Computed values

| crystal | symmetry | theory | result | experimental value |
|---|---|---|---|---|
| Mg2PN3 | Cc | DFT (r2SCAN) | theoretical density 3.09 g/cm^3; energy relative to the most stable decomposition products 85 meV atom⁻¹; energy of cohesion 4.57 eV atom⁻¹ | - |
| pyrochlore cadmium pyrotantalate | - | DFT (r2SCAN) | theoretical density 8.27 g/cm^3; energy relative to the most stable decomposition products -27 meV atom⁻¹; energy of cohesion 5.92 eV atom⁻¹ | - |
| ilmenite cobalt(II) titanate | - | DFT (r2SCAN) | theoretical density 5.04 g/cm^3; energy relative to the most stable decomposition products 8 meV atom⁻¹; energy of cohesion 6.05 eV atom⁻¹ | density = 4.986 g/cm³ (X-ray) |
| Zr2Ni7 | C2/m | DFT (r2SCAN) | theoretical density 8.66 g/cm^3; energy relative to the most stable decomposition products -6 meV atom⁻¹; energy of cohesion 5.29 eV atom⁻¹; DOS at E_F 0.79 per eV per atom | - |
| magnesium trifluoromethanesulfonate | R-3 | r2SCAN+rVV10 | theoretical density 2.50 g/cm^3; energy relative to the most stable decomposition products 144 meV atom⁻¹; energy of cohesion 4.50 eV atom⁻¹ | - |
| zirconium molybdate | C2/m | rev-vdW-DF2 | theoretical density 3.89 g/cm^3; energy relative to the most stable decomposition products 14 meV atom⁻¹ | ZrMo2O8 (monoclinic, C2/c): density = 4.771 g/cm³ (powder, X-ray density, X-ray diffraction) |
| Y3Ag2Zn9 | Immm | r2SCAN+rVV10 | theoretical density 7.18 g/cm^3; energy relative to the most stable decomposition products 7 meV atom⁻¹; energy of cohesion 2.82 eV atom⁻¹; DOS at E_F 0.42 per eV per atom | - |
| BaAuGa | P6_3/mmc | DFT (r2SCAN) | theoretical density 7.84 g/cm^3; energy relative to the most stable decomposition products 74 meV atom⁻¹; energy of cohesion 3.43 eV atom⁻¹; DOS at E_F 0.50 per eV per atom | - |